DFT results

r²SCAN ΔSCF on r²SCAN+rVV10 geometries predicts that a C atom (bonded to 2 H, C and Zn, and to Zn of the surface) of intact adsorbed ZnEt2 on ZnO(0001) (wurtzite, hydroxylated, 5.6 bridging OH/nm²) (coverage 0.92 × 10¹⁴ cm⁻²) (remark: its lab check passed, but had no case like this; the slab has an unscreened polarization field; the slab's own field lowers the top's lines by roughly 0.2 eV against the substrate's; at best metastable, as a reacted form is lower; a bond of the surface opens) has a core-level C 1s binding energy (from the vacuum level of the adsorbate-free surface, calibrated to one measured line) of 287.66 eV.

HSE06 ΔSCF on r²SCAN geometries gives an O atom (neighbours In at 2.10 Å (which has 5 O), In at 2.11 Å (6 O), In at 2.15 Å (6 O); 3.66 Å from the defect) at interstitial H (charge -1; as H on metal; nearest metals Ga at 1.7 Å, In at 1.9 Å, In at 2.9 Å, In at 3.2 Å and Ga at 3.6 Å) in amorphous In-Ga oxide (In:Ga = 2:1) (remark: not checked against measurements; a learned potential made the glass; usually not the lowest form at this charge; without the cell's charged background, about 0.2 eV higher per unit of positive charge) a core-level O 1s binding-energy shift (relative to its element's mean in the defect-free film) of -0.31 eV.

PBEsol on r²SCAN geometries predicts that a vanadium interstitial defect in tungsten mononitride [Pm$\bar{3}$m, No. 221] (remark: not checked against measurements) has a solution energy (against bulk V) of -1.75 eV.

harmonic transition-state theory on optB88-vdW//rev-vdW-DF2 gives Me-amd ligand loss from AlH$_2$(Me-amd)* to give AlH$_2$* and Me-amd* on RuAl(110) with Al/Ru termination (Me-amd: N,N'-dimethylacetamidinate) (remark: the same calculation in rev-vdW-DF2 missed its lab check on barriers; only an estimate, as no saddle converged; further bonds break past the saddle) a log10 of the forward rate constant in s⁻¹ (200 °C) of -7.6, a log10 of the forward rate constant in s⁻¹ (300 °C) of -4.6, a log10 of the forward rate constant in s⁻¹ (400 °C) of -2.5, a log10 of the backward rate constant in s⁻¹ (300 °C, per site at unit coverages) of 4.5 and a log10 of the reaction probability per collision from the gas (300 °C) of 0.0.

harmonic transition-state theory on optB88-vdW//rev-vdW-DF2 gives the dissociation of adsorbed Al(CH$_3$)$_3$ to adsorbed Al(CH$_3$)$_2$ and CH$_3$ on the Mo(110) surface with N(CH$_3$)$_2$ preadsorbed at a coverage of 4.5 nm⁻² (surface cell area 1.12 nm²) (remark: the same calculation in rev-vdW-DF2 missed its lab check on clean surfaces' barriers; the layer rearranges into a higher form than its reference, and a lower one may exist; the barrier may be far too high, as the top wasn't joined to the reactant; no saddle, as the path falls straight to the products; may be too fast, as any rise to the separated fragments isn't counted) a log10 of the forward rate constant in s⁻¹ (200 °C) of -7.5, a log10 of the forward rate constant in s⁻¹ (300 °C) of -4.7, a log10 of the forward rate constant in s⁻¹ (400 °C) of -2.7 and a log10 of the reaction probability per collision from the gas (300 °C, if the layer doesn't block it) of -16.2.

LAK on r²SCAN geometries gives an O atom (bonded to 2 Ga; 3.78 Å from the defect) at an O vacancy holding one H (charge +1; as H on metal; the missing O was bonded to 2 Ga and 1 Zn; nearest metals Ga at 1.6 Å, Zn at 2.4 Å, Ga at 2.4 Å, Ga at 3.1 Å and Ga at 3.1 Å) in amorphous gallium zinc oxide with an atomic Ga:Zn ratio of 2:1 (remark: such values missed their lab check; a learned potential made the glass) a quadrupole coupling C_Q of ¹⁷O of -5.39 MHz.

transition-state theory on r²SCAN+rVV10 gives the etch step (*N)2(*NH)Si(OH) + HF(g) + HF(g) → (*N)(*NH)SiF(OH) + *NH + HF(g) (HF breaking the Si-N back bond (to *N), with a second HF as the proton's relay) on (0001) surface of β-Si$_3$N$_4$ terminated by OH (6.0 nm⁻²) and NH (6.0 nm⁻²) (1.50 nm² surface cell) (remark: this method missed its lab check on barriers; a higher saddle may lie on the way; the saddle may be that of another motion; the surface is metastable, as it has a lower form) a log10 of the rate constant of crossing the barrier in s⁻¹ (from the adsorbed state, 25 °C) of -10.5, a log10 of the rate constant of crossing the barrier in s⁻¹ (from the adsorbed state, 250 °C) of -0.7 and a log10 of the rate constant of crossing the barrier in s⁻¹ (from the adsorbed state, 600 °C) of 4.5.

HSE06 predicts that a Si dangling bond (backed by three O) with P in place of the Si near the interface of SiO2 on Si0.75Ge0.25(001) strained to Si (3.6 Å into the a-SiO$_2$ from interface 2) (remark: one site in one model; shallow levels aren't counted) has a stable charge across the gap of Si0.75Ge0.25 of 0.00 e.

HISS predicts that an Si vacancy containing added H near the interface of Si$_4$O$_5$N$_2$ with the (001) face of Si (3.4 Å from interface 1 on the Si side) (remark: one site in one model; the same calculation in HSE06 missed its lab check) has a transition level above valence band of Si (+1/0) of 0.21 eV and a transition level above valence band of Si (0/-1) of 1.08 eV.

rev-vdW-DF2//r²SCAN+rVV10 gives the reaction Ge-H* + ZrCl4 → Ge-Cl* + ZrHCl3 (ligand's swap with surface hydrogen) on Ge(100)-(2×1), with one H on each dimer atom (1.28 nm² cell) (remark: not checked against measurements) an adsorption energy before reaction (negative if bound) of -0.48 eV, a reaction energy (from the separated reactants to the separated products) of 1.28 eV, a reaction energy (from the separated reactants to the adsorbed products, before desorption) of 0.53 eV and a desorption energy of the gaseous product of 0.75 eV.

r²SCAN+rVV10 gives NO adsorbed on fluorinated bixbyite Y2O3(111), with 3.1 bridging F per nm² (coverage 0.52 per nm², intact) a net Bader charge on the adsorbate of -0.15 e, a vacuum level shift on adsorption of 0.03 eV and a magnitude of the adsorbate's Hirshfeld spin moment of 0.94 μB.

r²SCAN-D4//ωB97X-D3(BJ) gives the gas-phase dissociative electron attachment e⁻ + VH(NHMe)3 → V(NHMe)3⁻ + H (remark: not checked against measurements) a thermochemical threshold energy at 0 K of 2.31 eV.

LAK on r²SCAN geometries gives an O atom (bonded to 4 In at 2.08 to 2.37 Å) in amorphous In-Zn oxide (In:Zn = 2:1) (defect-free, quenched sample 3) (remark: such values missed their lab check; a learned potential made the glass) a quadrupole coupling C_Q of ¹⁷O of -2.24 MHz.

LC-ωPBE-D3(BJ)/SMD//B3LYP-D4 with no outer waters gives the aqueous conversion of [Sn(H3SiO4)(OH)(H2O)2] (seesaw, singlet, ligand bound by 1 O, protonated at O ×3) to [Sn(H4SiO4)(OH)2(H2O)] (seesaw, singlet, ligand bound by 1 OH, protonated at O ×3 and coordinated O) (balanced by liquid water; ligand, in any protonation state: silicate) (remark: not checked against measurements) a standard Gibbs energy change at 25 °C of 17.7 kJ/mol.

HSE06 on r²SCAN+rVV10 geometries predicts that wurtzite GaN with Gd on 33.3% of the cation sites ((0001) film at +3% biaxial strain, one quasi-random Ga32Gd16N48 cell, uniform polarization reversal through the layered hexagonal structure) (remark: 4f levels left out) has a theoretical band gap (at the transition state) of 2.25 eV.

HSE06 ΔSCF on r²SCAN geometries predicts that a pair made of carbon-site boron and silicon-site vanadium in 4H-silicon carbide (4H polytype, charge 0, on the C site with 4 Si at 1.89 Å and the Si site with 4 C at 1.88 to 1.89 Å, atom: C with 3 Si at 1.88 to 1.89 Å and 1 V at 1.94 Å, 1.9 Å from the defect) (remark: such values missed their lab check) has a core-level C 1s binding-energy shift (relative to the same site in the perfect crystal) of -0.16 eV and a core-level C 1s binding-energy shift (relative to the mean over C's sites in the perfect crystal) of -0.19 eV.